When InCl3 adsorbed on α-cristobalite SiO2(101) with 4.9 single silanols per nm² (coverage 0.61 per nm², intact) is calculated with r²SCAN+rVV10, the deformation energy of the surface is 0.28 eV, the E_def(adsorbate) is 0.16 eV, the interaction energy (E_int) of the distorted fragments, adsorbate and surface is -1.77 eV, the adsorption energy contribution from nonlocal vdW correlation is -0.25 eV, the adsorption ΔZPE is 0.02 eV and the highest harmonic vibrational frequency of the adsorbate is 378 cm-1. When an unsupported (010) nanosheet comprising 6 cationic layers of orthorhombic Pca21-HfO2 (polar axis c, with 3 H2O taken up on each face per 26 Å² cell) is calculated with r²SCAN on r²SCAN+rVV10 geometries (remark: not checked against measurements), the E − E_ref (ref.: bulk monoclinic P21/c with isolated H2O at 0 K) is -82.3 meV per cation and the relative energy of the parent bulk polymorph, referenced to bulk monoclinic P21/c is 61.7 meV per cation. We ran r2SCAN on an In atom (bonded to 6 O; 3.71 Å from the defect) at an O vacancy holding one H (charge +1; as H on metal; the missing O was bonded to 3 In and 1 Ga; nearest metals Ga at 1.9 Å, In at 2.2 Å, In at 2.4 Å, In at 2.6 Å and Ga at 3.6 Å) in amorphous InGaZnO4 (remark: not checked against measurements; a learned potential made the glass; without the cell's charged background, about 0.2 eV higher per unit of positive charge; with the core hole its sign may differ) and found that its In 1s binding energy shift without final-state effects, relative to the In average in the defect-free film is -0.05 eV and its initial-state In 1s core-level binding energy shift relative to the same atom in the defect-free structure is 0.03 eV. We ran rev-vdW-DF2//r²SCAN+rVV10 on the reaction BCl3 → BCl2* + Cl* (dissociative adsorption) on clean Cu(111) (0.88 nm² cell) (remark: r2SCAN+rVV10 missed its lab check on barriers) and found that its activation energy with respect to the adsorbed reactant is 0.17 eV, its ΔE‡ measured from the infinitely separated reactants is -0.16 eV, its backward reaction barrier is 0.36 eV and its overall energy barrier (largest rise from any state to a later one) is 0.17 eV. We ran harmonic transition-state theory on rev-vdW-DF2 on *CH2CHCH2O → *CH2CHCH2 + *O over Ru(0001) (remark: this method missed its lab check on barriers) and found that its base-10 logarithm of the forward reaction rate constant in s⁻¹ at 200 °C is 7.3, its base-10 logarithm of the forward reaction rate constant in s⁻¹ at 300 °C is 8.4, its base-10 logarithm of the forward reaction rate constant in s⁻¹ at 400 °C is 9.2 and its log₁₀(k_−1/s⁻¹), reverse step, per site with θ = 1 for each reacting adsorbate, T = 300 °C is -1.2.